Simulation summary

At the r2SCAN meta-GGA level, HfSnO4 in I-4m2 shows a largest longitudinal e of 0.06 C/m², a largest longitudinal d of 0.3 pC/N, a largest shear d of 2.1 pC/N, a size of hydrostatic d of 0.0 pC/N, a largest longitudinal g of 3.4 mV m/N and a largest thickness coupling k2 of 0.0 %. According to r2SCAN and HSE06, orthorhombic O6 P1 Sr3 in Cmc2_1 has a largest longitudinal e of 0.52 C/m², a largest longitudinal d of 4.6 pC/N, a largest shear d of 5.8 pC/N, a size of hydrostatic d of 6.5 pC/N, a largest longitudinal g of 47.3 mV m/N and a largest thickness coupling k2 of 2.2 %.